Computed values

r2SCAN run on 2H-MoS2, S-site vacancy complexed with H in an interstitial position (V_{S}–H_{i}), 2H polytype, at the measured lattice, charge -1, C3v symmetry finished: average distance between the defect H atom and 3 neighboring Mo atoms = 2.039 Å, total spin magnetic moment = 2 Bohr magnetons